First-principles data

methylated amorphous SiO$_{2}$ with 2.8 Si-CH$_{3}$/nm² and 1.4 OH/nm² (model of SiOCH), reaction O-H* + Ru(tmm)(CO)3 → O-Ru(CO)3(tmm·H)* (Ru(tmm)(CO)3 = tricarbonyl(trimethylenemethane)ruthenium) at a full inhibitor layer of acetic acid (bound by AcOH + OH* → C2H3O2* + H2O; 0.7 per nm²), 1.45 nm² cell, gas at 10 Pa by transition-state theory on r2SCAN+rVV10 (remark: not checked against measurements; one patch of a glass that a learned potential made; the product can fall back, so it assumes a further step that takes 1 s; the slab may have a lower form; with estimated vibrations) => log10 of the net rate per site in s⁻¹ at 150 °C, ignoring competing reactions -28.0, log10 of the net rate per site in s⁻¹ at 250 °C, ignoring competing reactions -25.3, log10 of the net rate per site in s⁻¹ at 350 °C, ignoring competing reactions -23.5
bare (110) face of molybdenum, reaction [C2H5O]* + Mo(PhEt)2 → [C2H5O]Mo(PhEt)* + PhEt (Mo(PhEt)2 = bis(ethylbenzene)molybdenum) at a full inhibitor layer of ethanol (bound by EtOH → C2H5O* + ½ H2; 5.9 per nm²), less one molecule per cell,, 1.54 nm² cell, gas at 10 Pa by transition-state theory on rev-vdW-DF2//r2SCAN+rVV10 (remark: not checked against measurements; a structure isn't fully relaxed; from a constrained structure, not a true saddle; the reference layer relaxed to a lower form; the separated products may be too high; with estimated vibrations) => log10 of the net rate per site in s⁻¹ at 150 °C, ignoring competing reactions -25.4, log10 of the net rate per site in s⁻¹ at 250 °C, ignoring competing reactions -20.9, log10 of the net rate per site in s⁻¹ at 350 °C, ignoring competing reactions -17.9
bare (110) face of tungsten, reaction TaCl5 → TaCl4* + Cl* at a full inhibitor layer of aniline (bound by aniline → C6H6N* + ½ H2; 2.0 per nm²), less one molecule per cell,, 1.48 nm² cell, gas at 10 Pa by transition-state theory on optB88-vdW//r2SCAN+rVV10 (remark: not checked against measurements; the inhibitors move aside, over an unknown barrier; the product can fall back, so it assumes a further step that takes 1 s; with estimated vibrations) => log10 of the net rate per site in s⁻¹ at 250 °C, ignoring competing reactions -0.3, log10 of the net rate per site in s⁻¹ at 400 °C, ignoring competing reactions -0.2, log10 of the net rate per site in s⁻¹ at 550 °C, ignoring competing reactions -0.2
amorphous Si$_{3}$N$_{4}$ surface with 4.3 NH$_{2}$ nm⁻² and 4.3 NH nm⁻², reaction benzaldehyde → C7H6O* (in which the surface's Si-N bond parts), 1.16 nm² cell, gas at 10 Pa by transition-state theory on optB88-vdW//r2SCAN+rVV10 (remark: r2SCAN+rVV10 missed its lab check on sticking probabilities; its edge-sharing tetrahedra may be unusually reactive; one patch of a glass that a learned potential made; the product can fall back, so it assumes a further step that takes 1 s; the slab has a lower form) => log10 of the net rate per site in s⁻¹ at 150 °C, ignoring competing reactions -7.2, log10 of the net rate per site in s⁻¹ at 250 °C, ignoring competing reactions -6.2, log10 of the net rate per site in s⁻¹ at 350 °C, ignoring competing reactions -6.3, log10 of the net rate per site in s⁻¹ at 450 °C, ignoring competing reactions -7.5
clean (100)-oriented TiN surface, reaction [CH3O]* + Mo(NtBu)2(NMe2)2 → NMe2* + [CH3O]Mo(NtBu)2(NMe2) (Mo(NtBu)2(NMe2)2 = bis(tert-butylimido)bis(dimethylamido)molybdenum) at a full inhibitor layer of trimethoxy(propyl)silane (bound by Si(nPr)(OMe)3 → SiC5H13O2* + CH3O*; 1.7 per nm²), 1.78 nm² cell, gas at 10 Pa by transition-state theory on r2SCAN+rVV10 (remark: not checked against measurements; a higher saddle may lie on the way; an unconfirmed saddle; its electronic state is in doubt; with estimated vibrations) => log10 of the net rate per site in s⁻¹ at 150 °C, ignoring competing reactions -20.5, log10 of the net rate per site in s⁻¹ at 250 °C, ignoring competing reactions -18.0, log10 of the net rate per site in s⁻¹ at 350 °C, ignoring competing reactions -16.2
OH-terminated amorphous HfO$_{2}$ (6.7 OH nm⁻²), reaction [C6H13S]* + HfCp(NMe2)3 → NMe2* + [C6H13S]Hf(C5H5)(NMe2)2 (HfCp(NMe2)3 = (cyclopentadienyl)tris(dimethylamido)hafnium) at a full inhibitor layer of hexanethiol (bound by HexSH + OH* → C6H13S* + H2O; 4.2 per nm²), less one molecule per cell,, 1.19 nm² cell, gas at 10 Pa by transition-state theory on HSE06-D3(BJ)//r2SCAN+rVV10 (remark: not checked against measurements; from a constrained structure, not a true saddle; one patch of a glass that a learned potential made; with estimated vibrations) => log10 of the net rate per site in s⁻¹ at 150 °C, ignoring competing reactions -17.2, log10 of the net rate per site in s⁻¹ at 250 °C, ignoring competing reactions -15.3, log10 of the net rate per site in s⁻¹ at 350 °C, ignoring competing reactions -14.0
bare (111) face of copper, reaction SiMe3(NMe2) → C5H14NSi* + H* (by C-H scission; SiMe3(NMe2) = (dimethylamino)trimethylsilane), 0.88 nm² cell, gas at 10 Pa by transition-state theory on rev-vdW-DF2//r2SCAN+rVV10 (remark: this method missed its lab check on sticking probabilities; assumes that the H is carried off) => log10 of the net rate per site in s⁻¹ at 150 °C, ignoring competing reactions -2.3, log10 of the net rate per site in s⁻¹ at 250 °C, ignoring competing reactions -2.0, log10 of the net rate per site in s⁻¹ at 350 °C, ignoring competing reactions -1.8, log10 of the net rate per site in s⁻¹ at 450 °C, ignoring competing reactions -1.6
amorphous Al2O3 with 7.2 OH per nm², reaction AlMe3 → AlMe2* + Me* (AlMe3 = trimethylaluminium), 1.11 nm² cell, gas at 10 Pa by transition-state theory on optB88-vdW//r2SCAN+rVV10 (remark: r2SCAN+rVV10 missed its lab check on sticking probabilities; includes a surface proton's move; one patch of a glass that a learned potential made; other bonds change too; the product can fall back, so it assumes a further step that takes 1 s; the slab has a lower form; with estimated vibrations) => log10 of the net rate per site in s⁻¹ at 150 °C, ignoring competing reactions 1.0, log10 of the net rate per site in s⁻¹ at 250 °C, ignoring competing reactions 0.5, log10 of the net rate per site in s⁻¹ at 350 °C, ignoring competing reactions -0.8, log10 of the net rate per site in s⁻¹ at 450 °C, ignoring competing reactions -2.8
bare (0001) face of ruthenium, reaction Ru(tmm)(CO)3 → Ru(tmm)(CO)2* + CO* (Ru(tmm)(CO)3 = tricarbonyl(trimethylenemethane)ruthenium) at a full inhibitor layer of 1,2,4-triazole (bound by triazole → C2H3N3*; 3.8 per nm²), less one molecule per cell,, 1.57 nm² cell, gas at 10 Pa by transition-state theory on optB88-vdW//r2SCAN+rVV10 (remark: not checked against measurements; from a constrained structure, not a true saddle; the inhibitors move aside, over an unknown barrier; the top may be a constrained point on the way into the layer; with estimated vibrations) => log10 of the net rate per site in s⁻¹ at 150 °C, ignoring competing reactions 4.1, log10 of the net rate per site in s⁻¹ at 250 °C, ignoring competing reactions 1.3, log10 of the net rate per site in s⁻¹ at 350 °C, ignoring competing reactions -1.2
OH-terminated amorphous Ta$_{2}$O$_{5}$ (4.7 OH nm⁻²), reaction O-H* + HfCl4 → O-HfCl3* + HCl at a full inhibitor layer of butanethiol (bound by BuSH + OH* → C4H9S* + H2O; 3.1 per nm²), less one molecule per cell,, 1.27 nm² cell, gas at 10 Pa by transition-state theory on HSE06-D3(BJ)//r2SCAN+rVV10 (remark: not checked against measurements; an unconfirmed saddle; one patch of a glass that a learned potential made; the separated products may be too high; the slab has a lower form; with estimated vibrations) => log10 of the net rate per site in s⁻¹ at 150 °C, ignoring competing reactions 2.6, log10 of the net rate per site in s⁻¹ at 250 °C, ignoring competing reactions 4.0, log10 of the net rate per site in s⁻¹ at 350 °C, ignoring competing reactions 4.1
2×1-reconstructed Si(100) with both atoms of each dimer terminated by one H apiece, reaction Si-H* + HfCp(OMe)3 → Si-OMe* + HfH(C5H5)(OMe)2 (HfCp(OMe)3 = (cyclopentadienyl)trimethoxohafnium), 1.18 nm² cell, gas at 10 Pa by transition-state theory on ωB97M-V//r2SCAN+rVV10 (remark: r2SCAN+rVV10 missed its lab check on sticking probabilities; the saddle covers only part of the step) => log10 of the net rate per site in s⁻¹ at 150 °C, ignoring competing reactions -5.5, log10 of the net rate per site in s⁻¹ at 250 °C, ignoring competing reactions -5.3, log10 of the net rate per site in s⁻¹ at 350 °C, ignoring competing reactions -5.1, log10 of the net rate per site in s⁻¹ at 450 °C, ignoring competing reactions -4.9
OH-terminated amorphous TiO$_{2}$ (4.1 OH nm⁻²), reaction C5H7O2* + H2O → Hacac + OH* at a full inhibitor layer of acetylacetone (enol) (bound by Hacac + OH* → C5H7O2* + H2O; 2.0 per nm²), 1.46 nm² cell, gas at 10 Pa by transition-state theory on r2SCAN+rVV10 (remark: this method missed its lab check on layers' densities and losses; one patch of a glass that a learned potential made; the loss may only thin the layer) => log10 of the net rate per site in s⁻¹ at 150 °C, ignoring competing reactions -2.2, log10 of the net rate per site in s⁻¹ at 250 °C, ignoring competing reactions -0.6, log10 of the net rate per site in s⁻¹ at 350 °C, ignoring competing reactions 0.1, log10 of the net rate per site in s⁻¹ at 450 °C, ignoring competing reactions 0.3
Cu2O(100) with 5.6 bridging OH per nm² (a model of copper's native oxide), reaction C6H11* + H2 → C6H12 + H* at a full inhibitor layer of 3-hexyne (bound by hexyne + H* → C6H11*; 2.8 per nm²), 1.43 nm² cell, gas at 10 Pa by transition-state theory on optB88-vdW//r2SCAN+rVV10 (remark: r2SCAN+rVV10 missed its lab check on layers' densities and losses; a spin crossing wasn't calculated; with estimated vibrations) => log10 of the net rate per site in s⁻¹ at 150 °C, ignoring competing reactions -20.1, log10 of the net rate per site in s⁻¹ at 250 °C, ignoring competing reactions -15.5, log10 of the net rate per site in s⁻¹ at 350 °C, ignoring competing reactions -12.4, log10 of the net rate per site in s⁻¹ at 450 °C, ignoring competing reactions -10.1